Relaxed structures from a DFT study of interstitial Na at the threading edge (a-type) dislocation in AlN (P63mc)

They can include metastable forms and reference structures, such as a clean host or a free molecule. Learned potentials proposed many of the starting structures, and made any amorphous part.

The defect in the dipole's cell (Al340N340Na, charge -2, net moment 1 μB), relaxed in r2SCAN:
681
Lattice="26.4386 0 -0.0002 1.6211 26.9622 -0.0001 0 0 9.9566" pbc="T T T"
Al 20.88 19.081 0.039
Al 24.383 21.674 0.017
Al 19.976 21.894 0.049
N 8.988 9.049 1.826
N 22.202 16.235 1.831
N 23.585 18.969 1.849
N 17.975 19.346 1.841
N 22.189 0.122 1.904
N 18.914 0.159 1.898
N 25.517 0.27 1.901
N 2.398 0.449 1.899
N 15.574 0.37 1.898
N 5.704 0.616 1.9
N 12.258 0.572 1.898
N 8.979 0.678 1.9
N 20.57 2.799 1.898
N 23.802 2.818 1.9
N 0.647 2.945 1.901
N 17.327 2.88 1.899
N 3.964 3.119 1.902
N 14.019 3.07 1.901
N 7.32 3.318 1.904
N 10.665 3.298 1.903
N 19.013 5.502 1.896
N 22.185 5.469 1.895
N 25.371 5.518 1.898
N 15.81 5.618 1.901
N 2.164 5.651 1.903
N 12.525 5.84 1.909
N 5.464 5.869 1.911
N 8.986 6.244 1.938
N 20.661 8.18 1.887
N 23.721 8.181 1.888
N 17.621 8.267 1.887
N 26.774 8.273 1.889
N 14.632 8.442 1.885
N 3.339 8.459 1.886
N 6.213 8.748 1.862
N 11.757 8.726 1.862
N 19.214 10.945 1.877
N 22.193 10.883 1.877
N 25.177 10.938 1.879
N 1.689 11.11 1.882
N 16.272 11.115 1.88
N 4.593 11.36 1.877
N 13.373 11.351 1.876
N 7.49 11.605 1.863
N 10.483 11.6 1.863
N 20.718 13.611 1.863
N 23.674 13.6 1.866
N 17.797 13.79 1.872
N 26.601 13.764 1.876
N 3.067 14.007 1.88
N 14.892 14.014 1.876
N 5.993 14.217 1.876
N 11.973 14.218 1.874
N 8.985 14.289 1.874
N 19.299 16.444 1.859
N 25.102 16.394 1.858
N 1.553 16.665 1.876
N 16.4 16.687 1.868
N 4.49 16.861 1.879
N 13.467 16.871 1.875
N 7.478 16.964 1.88
N 10.484 16.967 1.878
N 20.866 19.065 1.866
N 26.41 19.312 1.859
N 2.923 19.503 1.879
N 15.023 19.525 1.87
N 5.935 19.623 1.883
N 12.016 19.636 1.879
N 8.977 19.669 1.883
N 24.355 21.849 1.926
N 19.861 21.976 1.871
N 16.778 22.126 1.881
N 27.547 22.078 1.885
N 4.261 22.229 1.89
N 7.403 22.319 1.89
N 10.535 22.335 1.887
N 13.659 22.27 1.883
N 22.164 24.349 1.9
N 25.597 24.549 1.892
N 18.717 24.651 1.898
N 2.48 24.75 1.895
N 15.42 24.834 1.89
N 5.744 24.904 1.895
N 8.97 24.984 1.895
N 12.183 24.962 1.892
Al 22.172 17.983 2.444
Al 19.372 18.266 2.439
Al 18.337 21.124 2.418
Al 22.184 1.93 2.477
Al 18.94 1.965 2.474
Al 25.467 2.057 2.48
Al 2.337 2.231 2.481
Al 15.638 2.155 2.477
Al 5.668 2.412 2.48
Al 12.309 2.369 2.478
Al 8.988 2.486 2.479
Al 20.592 4.596 2.48
Al 23.784 4.616 2.481
Al 0.574 4.732 2.484
Al 17.39 4.677 2.48
Al 3.851 4.9 2.487
Al 14.13 4.856 2.484
Al 7.216 5.103 2.504
Al 10.778 5.082 2.506
Al 19.113 7.3 2.483
Al 22.191 7.266 2.483
Al 25.276 7.314 2.485
Al 1.906 7.44 2.489
Al 16.06 7.412 2.486
Al 4.906 7.629 2.492
Al 13.066 7.604 2.489
Al 7.727 7.93 2.499
Al 10.236 7.913 2.496
Al 20.687 9.975 2.48
Al 23.7 9.976 2.481
Al 17.695 10.066 2.481
Al 26.701 10.07 2.485
Al 14.746 10.244 2.481
Al 3.22 10.255 2.485
Al 6.121 10.519 2.482
Al 11.846 10.503 2.479
Al 8.985 10.746 2.479
Al 19.217 12.738 2.474
Al 22.193 12.672 2.473
Al 25.175 12.728 2.479
Al 1.677 12.908 2.482
Al 16.285 12.917 2.476
Al 4.588 13.148 2.482
Al 13.376 13.142 2.478
Al 7.503 13.354 2.485
Al 10.464 13.351 2.483
Al 20.71 15.393 2.459
Al 23.681 15.378 2.47
Al 17.795 15.591 2.466
Al 26.607 15.557 2.476
Al 3.069 15.803 2.48
Al 14.889 15.813 2.473
Al 6.004 15.992 2.484
Al 11.956 15.993 2.48
Al 8.981 16.059 2.483
Al 25.073 18.17 2.471
Al 1.491 18.465 2.475
Al 16.466 18.491 2.461
Al 4.452 18.647 2.481
Al 7.464 18.745 2.481
Al 10.49 18.748 2.479
Al 13.498 18.658 2.473
Al 23.103 20.59 2.537
Al 26.055 21.069 2.477
Al 2.723 21.281 2.474
Al 15.19 21.311 2.459
Al 5.85 21.405 2.477
Al 12.083 21.422 2.471
Al 8.971 21.453 2.476
Al 20.344 23.616 2.453
Al 23.967 23.612 2.471
Al 27.31 23.841 2.473
Al 17.029 23.9 2.452
Al 4.144 24.007 2.475
Al 7.371 24.105 2.475
Al 10.57 24.123 2.473
Al 13.775 24.055 2.467
Al 22.165 26.187 2.466
Al 25.508 26.332 2.472
Al 18.821 26.413 2.471
Al 2.395 26.527 2.478
Al 15.5 26.62 2.469
Al 5.701 26.69 2.477
Al 8.971 26.779 2.476
Al 12.22 26.756 2.473
N 7.696 7.838 4.349
N 10.268 7.826 4.349
N 8.984 10.715 4.335
N 20.694 15.352 4.341
N 22.168 17.949 4.305
N 19.311 18.203 4.323
N 25.072 18.153 4.333
N 23.004 20.679 4.349
N 18.236 21.113 4.336
N 18.933 1.991 4.389
N 22.186 1.96 4.389
N 25.473 2.093 4.387
N 15.635 2.181 4.389
N 2.341 2.265 4.39
N 5.674 2.441 4.394
N 12.302 2.399 4.392
N 8.988 2.51 4.394
N 20.592 4.611 4.385
N 23.786 4.633 4.386
N 17.391 4.693 4.386
N 0.573 4.753 4.387
N 3.848 4.923 4.392
N 14.132 4.876 4.391
N 7.232 5.136 4.399
N 10.758 5.117 4.398
N 19.117 7.295 4.376
N 22.191 7.264 4.377
N 25.273 7.313 4.377
N 1.893 7.433 4.376
N 16.073 7.402 4.375
N 4.875 7.604 4.369
N 13.096 7.578 4.368
N 17.687 10.046 4.369
N 20.684 9.959 4.369
N 23.703 9.961 4.37
N 26.707 10.053 4.372
N 3.228 10.234 4.372
N 14.738 10.22 4.37
N 6.126 10.489 4.361
N 11.841 10.472 4.36
N 22.192 12.647 4.36
N 19.202 12.709 4.36
N 25.186 12.705 4.364
N 1.695 12.882 4.369
N 16.265 12.888 4.365
N 4.605 13.122 4.368
N 13.358 13.117 4.366
N 7.512 13.332 4.358
N 10.454 13.328 4.357
N 23.685 15.351 4.351
N 26.623 15.531 4.36
N 17.77 15.556 4.353
N 3.089 15.777 4.368
N 14.868 15.786 4.364
N 6.017 15.973 4.367
N 8.981 16.043 4.365
N 11.943 15.974 4.364
N 1.504 18.439 4.363
N 16.437 18.465 4.358
N 4.462 18.634 4.371
N 13.483 18.644 4.365
N 7.467 18.736 4.372
N 10.485 18.739 4.37
N 26.055 21.067 4.361
N 2.729 21.283 4.376
N 15.167 21.31 4.363
N 5.854 21.409 4.379
N 12.076 21.423 4.373
N 8.971 21.456 4.377
N 20.372 23.642 4.39
N 23.951 23.675 4.381
N 17.014 23.93 4.373
N 27.311 23.872 4.388
N 4.149 24.03 4.385
N 7.374 24.122 4.384
N 10.569 24.137 4.381
N 13.768 24.073 4.379
N 22.16 26.228 4.393
N 18.823 26.434 4.389
N 25.514 26.381 4.385
N 2.401 26.564 4.388
N 5.706 26.72 4.389
N 15.492 26.653 4.384
N 8.973 26.802 4.388
N 12.216 26.78 4.386
Al 20.862 19.109 4.845
Al 12.54 5.845 4.945
Al 5.447 5.877 4.946
Al 8.985 6.298 4.866
Al 8.986 8.991 4.949
Al 19.306 16.436 4.934
Al 17.999 19.331 4.938
Al 19.915 21.837 4.867
Al 16.784 22.134 4.924
Al 22.192 0.137 4.958
Al 18.914 0.17 4.96
Al 25.511 0.294 4.967
Al 15.585 0.376 4.962
Al 2.392 0.472 4.968
Al 5.702 0.635 4.966
Al 12.262 0.59 4.961
Al 8.98 0.693 4.963
Al 20.57 2.809 4.964
Al 23.803 2.834 4.965
Al 17.329 2.894 4.963
Al 0.643 2.968 4.967
Al 3.959 3.142 4.965
Al 14.024 3.087 4.962
Al 7.319 3.34 4.958
Al 10.666 3.32 4.957
Al 19.018 5.508 4.965
Al 22.186 5.476 4.966
Al 25.366 5.529 4.966
Al 15.822 5.625 4.961
Al 2.151 5.664 4.963
Al 20.663 8.178 4.968
Al 23.72 8.181 4.969
Al 17.626 8.26 4.969
Al 26.769 8.272 4.971
Al 3.33 8.448 4.972
Al 14.64 8.427 4.969
Al 6.216 8.714 4.963
Al 11.754 8.691 4.962
Al 19.21 10.936 4.967
Al 22.193 10.88 4.968
Al 25.18 10.935 4.971
Al 1.694 11.1 4.971
Al 16.266 11.1 4.967
Al 4.602 11.341 4.97
Al 13.363 11.33 4.967
Al 7.499 11.578 4.968
Al 10.472 11.573 4.967
Al 20.714 13.605 4.962
Al 23.674 13.602 4.967
Al 17.79 13.776 4.96
Al 26.606 13.76 4.969
Al 3.077 13.992 4.97
Al 14.882 13.996 4.964
Al 6.003 14.201 4.971
Al 11.961 14.199 4.968
Al 8.983 14.275 4.969
Al 22.188 16.257 4.966
Al 25.092 16.407 4.97
Al 1.55 16.652 4.967
Al 16.401 16.671 4.955
Al 4.491 16.848 4.971
Al 13.462 16.856 4.965
Al 7.477 16.954 4.971
Al 10.481 16.957 4.969
Al 23.532 19.004 4.982
Al 26.371 19.294 4.969
Al 2.902 19.492 4.971
Al 15.03 19.517 4.958
Al 5.926 19.617 4.972
Al 12.017 19.63 4.967
Al 8.974 19.664 4.971
Al 24.319 21.839 4.979
Al 27.514 22.071 4.971
Al 4.245 22.232 4.969
Al 7.397 22.324 4.969
Al 10.536 22.338 4.966
Al 13.664 22.273 4.958
Al 22.178 24.362 4.956
Al 18.746 24.618 4.951
Al 25.578 24.568 4.98
Al 2.465 24.767 4.969
Al 15.43 24.849 4.956
Al 5.737 24.919 4.968
Al 8.97 24.996 4.966
Al 12.186 24.974 4.962
N 20.801 18.988 6.731
N 6.214 8.748 6.84
N 11.757 8.726 6.84
N 8.988 9.049 6.804
N 7.491 11.605 6.842
N 10.483 11.6 6.841
N 20.716 13.606 6.842
N 23.671 13.602 6.844
N 17.794 13.78 6.847
N 22.183 16.245 6.832
N 19.288 16.41 6.818
N 25.116 16.382 6.841
N 16.403 16.689 6.847
N 23.601 18.917 6.777
N 26.427 19.315 6.847
N 17.976 19.359 6.841
N 15.017 19.534 6.848
N 19.793 21.941 6.767
N 24.595 22.008 6.778
N 16.71 22.164 6.824
N 22.188 0.128 6.879
N 18.912 0.152 6.88
N 25.527 0.293 6.879
N 15.576 0.361 6.875
N 2.401 0.454 6.877
N 5.704 0.617 6.878
N 12.255 0.575 6.875
N 8.978 0.68 6.878
N 20.567 2.8 6.876
N 23.802 2.821 6.879
N 17.327 2.878 6.878
N 0.651 2.953 6.879
N 3.965 3.121 6.88
N 14.02 3.068 6.879
N 7.32 3.319 6.882
N 10.664 3.298 6.881
N 19.012 5.502 6.875
N 22.184 5.469 6.874
N 25.371 5.519 6.877
N 15.81 5.617 6.88
N 2.165 5.654 6.881
N 12.525 5.839 6.888
N 5.465 5.87 6.889
N 8.987 6.244 6.916
N 20.661 8.179 6.865
N 23.721 8.181 6.866
N 17.62 8.266 6.865
N 26.774 8.274 6.867
N 14.631 8.441 6.863
N 3.34 8.459 6.864
N 19.213 10.943 6.855
N 22.193 10.882 6.855
N 25.177 10.939 6.858
N 1.69 11.108 6.86
N 16.271 11.112 6.857
N 4.594 11.359 6.856
N 13.373 11.351 6.854
N 26.604 13.759 6.853
N 3.069 14.005 6.858
N 14.893 14.015 6.854
N 5.995 14.217 6.854
N 11.973 14.218 6.852
N 8.985 14.289 6.852
N 1.559 16.662 6.855
N 4.494 16.859 6.857
N 13.468 16.872 6.853
N 7.48 16.963 6.858
N 10.485 16.967 6.856
N 2.933 19.501 6.856
N 5.939 19.622 6.861
N 12.013 19.638 6.857
N 8.977 19.669 6.861
N 27.598 22.084 6.858
N 4.274 22.23 6.865
N 7.405 22.32 6.866
N 10.53 22.337 6.864
N 13.638 22.278 6.856
N 22.155 24.334 6.886
N 18.714 24.622 6.864
N 25.636 24.622 6.888
N 2.49 24.76 6.873
N 15.409 24.845 6.865
N 5.746 24.906 6.873
N 8.969 24.986 6.872
N 12.178 24.966 6.87
Al 20.706 15.382 7.448
Al 23.683 15.385 7.445
Al 17.784 15.57 7.446
Al 22.227 18.014 7.43
Al 19.308 18.164 7.425
Al 25.063 18.184 7.442
Al 16.444 18.487 7.446
Al 26.067 21.1 7.423
Al 18.119 21.161 7.433
Al 15.145 21.32 7.444
Al 24.052 23.606 7.446
Al 20.329 23.655 7.438
Al 27.321 23.844 7.443
Al 16.998 23.924 7.439
Al 13.765 24.061 7.446
Al 22.171 26.183 7.446
Al 18.82 26.403 7.448
Al 15.494 26.627 7.45
Al 22.181 1.934 7.454
Al 18.938 1.961 7.454
Al 25.473 2.07 7.46
Al 2.339 2.235 7.459
Al 15.639 2.151 7.455
Al 5.669 2.413 7.459
Al 12.308 2.371 7.456
Al 8.988 2.487 7.457
Al 20.59 4.597 7.458
Al 23.784 4.618 7.46
Al 0.576 4.736 7.463
Al 17.39 4.676 7.459
Al 3.851 4.901 7.465
Al 14.131 4.854 7.462
Al 7.217 5.104 7.483
Al 10.778 5.082 7.484
Al 19.113 7.299 7.462
Al 22.19 7.266 7.461
Al 25.276 7.315 7.464
Al 1.907 7.441 7.468
Al 16.06 7.411 7.464
Al 4.907 7.629 7.47
Al 13.066 7.603 7.468
Al 7.727 7.93 7.477
Al 10.237 7.913 7.475
Al 20.687 9.974 7.459
Al 23.7 9.976 7.46
Al 17.694 10.064 7.46
Al 26.701 10.071 7.463
Al 14.745 10.242 7.46
Al 3.221 10.255 7.463
Al 6.122 10.519 7.46
Al 11.846 10.503 7.458
Al 8.985 10.745 7.458
Al 19.216 12.733 7.453
Al 22.194 12.671 7.453
Al 25.174 12.731 7.456
Al 1.679 12.905 7.46
Al 16.282 12.911 7.454
Al 4.589 13.147 7.461
Al 13.376 13.143 7.457
Al 7.504 13.354 7.463
Al 10.464 13.351 7.461
Al 26.614 15.552 7.457
Al 3.074 15.802 7.459
Al 14.887 15.812 7.452
Al 6.007 15.991 7.462
Al 11.956 15.993 7.459
Al 8.982 16.058 7.462
Al 1.499 18.464 7.453
Al 4.458 18.645 7.459
Al 7.466 18.744 7.46
Al 10.489 18.748 7.458
Al 13.492 18.659 7.453
Al 20.624 20.559 7.543
Al 2.742 21.28 7.451
Al 5.856 21.405 7.454
Al 12.071 21.423 7.451
Al 8.97 21.453 7.455
Al 4.147 24.008 7.45
Al 7.372 24.106 7.453
Al 10.567 24.124 7.451
Al 25.52 26.371 7.462
Al 2.398 26.534 7.455
Al 5.701 26.692 7.454
Al 8.971 26.78 7.454
Al 12.218 26.759 7.452
Na 23.075 20.834 7.727
N 21.116 20.728 9.209
N 4.875 7.604 9.347
N 13.096 7.579 9.347
N 7.696 7.838 9.327
N 10.268 7.826 9.327
N 17.689 10.048 9.348
N 20.685 9.961 9.347
N 23.702 9.962 9.348
N 14.739 10.22 9.348
N 6.127 10.488 9.339
N 11.841 10.473 9.339
N 8.985 10.715 9.314
N 19.206 12.716 9.339
N 22.193 12.651 9.338
N 25.186 12.705 9.342
N 1.698 12.878 9.348
N 16.267 12.889 9.344
N 4.607 13.121 9.347
N 13.359 13.117 9.344
N 7.513 13.332 9.337
N 10.455 13.328 9.336
N 20.704 15.374 9.325
N 23.691 15.353 9.323
N 26.635 15.521 9.342
N 17.776 15.556 9.333
N 3.094 15.775 9.347
N 14.871 15.786 9.341
N 6.02 15.972 9.346
N 8.983 16.043 9.344
N 11.945 15.975 9.343
N 22.231 18.021 9.3
N 25.109 18.137 9.323
N 19.337 18.197 9.303
N 1.528 18.435 9.342
N 16.44 18.463 9.33
N 4.473 18.632 9.35
N 13.487 18.645 9.344
N 10.488 18.739 9.348
N 18.228 21.132 9.319
N 26.14 21.084 9.343
N 15.169 21.315 9.346
N 20.348 23.699 9.349
N 18.935 1.989 9.367
N 22.187 1.958 9.368
N 25.471 2.089 9.369
N 15.634 2.183 9.366
N 2.341 2.266 9.369
N 5.674 2.442 9.373
N 12.302 2.4 9.371
N 8.987 2.511 9.372
N 20.592 4.61 9.363
N 23.786 4.633 9.364
N 17.392 4.692 9.365
N 0.573 4.752 9.366
N 3.848 4.924 9.37
N 14.132 4.877 9.369
N 7.232 5.136 9.377
N 10.758 5.117 9.376
N 19.117 7.295 9.354
N 22.191 7.265 9.355
N 25.273 7.313 9.356
N 1.893 7.432 9.354
N 16.073 7.402 9.353
N 26.707 10.053 9.35
N 3.228 10.232 9.35
N 7.472 18.736 9.35
N 2.761 21.285 9.359
N 5.865 21.41 9.358
N 12.077 21.424 9.353
N 8.975 21.457 9.356
N 23.955 23.569 9.379
N 17.007 23.932 9.355
N 27.326 23.876 9.363
N 4.154 24.032 9.364
N 7.376 24.123 9.362
N 10.57 24.138 9.36
N 13.767 24.074 9.357
N 22.173 26.222 9.369
N 18.815 26.441 9.361
N 25.507 26.369 9.377
N 2.403 26.567 9.367
N 5.708 26.722 9.367
N 15.49 26.654 9.364
N 8.974 26.803 9.366
N 12.216 26.781 9.365
Al 8.985 6.298 9.844
Al 22.191 0.135 9.941
Al 18.914 0.164 9.935
Al 25.509 0.287 9.947
Al 15.584 0.379 9.941
Al 2.393 0.474 9.946
Al 5.702 0.636 9.944
Al 12.261 0.59 9.941
Al 8.98 0.694 9.942
Al 20.57 2.808 9.943
Al 23.802 2.834 9.944
Al 17.329 2.893 9.941
Al 0.643 2.966 9.946
Al 3.959 3.143 9.944
Al 14.024 3.088 9.94
Al 7.319 3.341 9.937
Al 10.666 3.321 9.936
Al 19.019 5.508 9.943
Al 22.186 5.476 9.945
Al 25.366 5.529 9.944
Al 15.823 5.625 9.939
Al 2.15 5.663 9.942
Al 12.54 5.845 9.923
Al 5.447 5.877 9.924
Al 20.663 8.179 9.947
Al 23.72 8.182 9.947
Al 17.627 8.262 9.947
Al 26.769 8.271 9.949
Al 14.64 8.428 9.948
Al 6.216 8.713 9.941
Al 11.754 8.692 9.94
Al 8.986 8.991 9.927
Al 19.212 10.941 9.946
Al 22.193 10.882 9.946
Al 25.18 10.935 9.948
Al 16.267 11.1 9.946
Al 4.602 11.34 9.949
Al 13.364 11.33 9.946
Al 7.5 11.578 9.947
Al 10.472 11.573 9.946
Al 20.72 13.618 9.941
Al 23.675 13.606 9.944
Al 17.792 13.777 9.942
Al 26.609 13.755 9.947
Al 3.078 13.99 9.948
Al 14.883 13.996 9.943
Al 6.004 14.2 9.949
Al 11.962 14.199 9.947
Al 8.984 14.275 9.947
Al 22.211 16.293 9.924
Al 19.307 16.441 9.94
Al 25.103 16.399 9.936
Al 1.555 16.65 9.943
Al 16.404 16.671 9.937
Al 4.495 16.847 9.949
Al 13.465 16.856 9.945
Al 7.48 16.954 9.95
Al 10.483 16.957 9.948
Al 23.622 19.115 9.928
Al 18.006 19.334 9.918
Al 26.401 19.299 9.925
Al 2.918 19.493 9.949
Al 15.037 19.517 9.941
Al 12.021 19.63 9.947
Al 8.978 19.664 9.949
Al 27.562 22.085 9.942
Al 4.262 22.236 9.95
Al 7.403 22.325 9.948
Al 10.538 22.339 9.946
Al 13.666 22.274 9.944
Al 22.167 24.349 9.924
Al 25.576 24.538 9.937
Al 18.746 24.627 9.947
Al 2.471 24.772 9.945
Al 15.429 24.849 9.94
Al 5.74 24.921 9.946
Al 8.971 24.997 9.945
Al 12.187 24.974 9.942
Al 3.33 8.447 9.95
Al 1.695 11.098 9.95
Al 5.933 19.617 9.951
Al 16.794 22.134 9.951
